When Vac(Nb)^0 in trigonal Ta2NbC3 [P-3m1] (24-atom host supercell, chemical potentials taken from the elemental phases) is calculated with optB88-vdW (remark: doubtful: it includes the strain energy of another functional's geometry), the defect formation energy is 4.07 eV.
When orthorhombic ordered Si0.5Sn0.25Ge0.25 [Pmm2] is calculated with HSE, the computed bandgap is 0.46 eV.
We ran PW91 on trigonal InGaAlSb3 (11-20) [P3m1] (film thickness 6.6 Å) and found that its ionization energy is 4.74 eV.
We ran PET-MAD-S 1.6 (machine-learned potential) on Ti(Nb) in monoclinic TaNbO5 [Pm] (on 1 of 4 sublattice sites) and found that its ΔE_sub is 0.83 eV.
When Sc2Zn2AlInO8 [Cm] is calculated with revPBE (remark: doubtful: it includes the strain energy of another functional's geometry), the ΔE_mix vs. R3m ScZnInO4 and R3m ScZnAlO4 is -10.31 meV per atom.
When SiGeCO2 [C2221] is calculated with HSE06@PBE, the computed bandgap is 3.43 eV.
We ran MACE-MPA-0 (machine-learned potential) on Ni3Zn2Ga [P4/mmm] (remark: without LO-TO splitting) and found that its highest Γ-point phonon frequency is 220 1/cm.
When TiSi2-type TiGe2 (0 1 0) (film thickness 4.3 Å) is calculated with DFT-LDA, the DOS within ~0.2 eV of E_F is 0.776 states/eV per atom.
When a 2D sheet of hexagonal Hg3AsSe3SI [P63mc] (1-layer slab) is calculated with PBE+D3(BJ) (remark: doubtful), the ionization energy is 5.70 eV.
We ran HSE on In(Sn) in orthorhombic PbSnF4 [C2221] (on 1 of 4 sublattice sites) and found that its computed gap between the highest occupied and lowest unoccupied levels is 1.578 eV and its maximum spin magnetic moment on a single atom is 0.479 μB.
We ran rev-vdW-DF2 on trigonal WSeTe [P-3m1] and found that its lattice constant a is 3.423 angstrom, its lattice parameter c is 27.26 angstrom, its calculated density is 9.372 g/cm³, its mean nearest-neighbour distance is 2.618 angstrom and its mean layer spacing is 6.815 angstrom.
We ran PET-MAD-S 1.6 (machine-learned potential) on orthorhombic TiMo [Cmmm] and found that its volume is 16.0 Å3/atom.
When I(Se) (site 4 of 5) in trigonal W3MoS3Se5 [P3m1] (on 1 of 15 sublattice sites) is calculated with PBE+D3(BJ), the lattice constant a is 3.235 angstrom, the lattice parameter c is 25.28 angstrom, the mean distance between the dopant and its 3 nearest neighbours is 2.795 angstrom and the volumetric strain based on volume per atom is 1.069 %.
When orthorhombic ordered In0.5Al0.5N [Pmc21] is calculated with DFT-LDA, the average electron effective mass is 0.19 m0.
When VAlO3 [R-3] is calculated with r²SCAN (remark: doubtful), the DOS within ~0.4 eV of E_F is 0.224 states/eV per atom and the electron spin polarization in an energy window around E_F is 100 %.
When Ni substituting for Mg in Mg2VBr6 [P-31m] (1 in 6) is calculated with GGA-PBEsol, the lattice constant a is 6.501 angstrom, the lattice parameter c is 5.897 angstrom, the mean distance between the dopant and its 6 nearest neighbours is 2.564 angstrom and the volumetric strain based on volume per atom is -1.969 %.
We ran GGA-PBE on hexagonal Ti5Nb [P6/mmm] and found that its DOS within ~0.4 eV of E_F is 1.340 states/eV per atom.
When monoclinic ScAlO3 [C2/m] is calculated with GGA-PBE, the lattice constant a is 11.04 angstrom, the cell parameter along the b axis is 3.023 angstrom and the lattice parameter c is 6.636 angstrom.
When a neutral Sb-on-As antisite in InGaAsSb [Pmm2] (32-atom cell, from the pure elements) is calculated with GGA-PBEsol, the defect formation energy is 0.25 eV.
When monoclinic Sn5PbC2Ge4 [C2] is calculated with GGA-PBEsol, the average nearest-neighbor distance around Sn (CN = 4) is 2.508 angstrom and the average nearest-neighbor distance around Pb (CN = 4) is 2.567 angstrom.
We ran PBE+D3 on the (11-20) surface plane of akimotoite (MgSiO3) (film thickness 9.4 Å) (remark: doubtful: it includes the strain energy of another functional's geometry) and found that its surface energy γ is 1.85 J m-2.
When As(O) (next to 1 Ti) in orthorhombic Ba2SnTiO6 [Amm2] (on 1 of 18 sublattice sites) is calculated with GGA-PBEsol, the lattice constant a is 8.059 angstrom, the cell parameter along the b axis is 5.941 angstrom, the lattice parameter c is 5.923 angstrom, the mean distance between the dopant and the closest atom is 2.424 angstrom and the volumetric strain based on volume per atom is 5.613 %.
We ran r²SCAN on a sheet of 1T-TiSe2 [P-3m1] (3 layers) and found that its DOS within ~0.2 eV of E_F is 0.225 states/eV per atom.
When Se substituting for N (site 2 of 3) in NbMo3CN3 [P3m1] (1 in 12) is calculated with DFT-LDA, the DOS within ~0.4 eV of E_F is 0.393 states/eV per atom.